Zr at the (11-24)[1-100] symmetric tilt grain boundary of hcp Ru, solute swapped for a Ru atom 1.8 Å from the plane of the boundary, one per 0.65 nm² of boundary area by r²SCAN (remark: this method missed its lab check) => segregation energy from a substitutional site in bulk Ru (negative if bound) -1.02 eV
pristine W(110), band of the C-O stretch of CO bonded to Mo (the 2nd highest in wavenumber of 3 such; one mode per cell) at the reacting site after the step Mo(CO)6 → Mo(CO)5* + CO*, cell area 1.1 nm² by r2SCAN+rVV10 (remark: the product may have lower forms) => mean length of the stretching bonds 1.142 Å, Cartesian force constant between the bond's two atoms (along the bond) 105.0 eV/Å²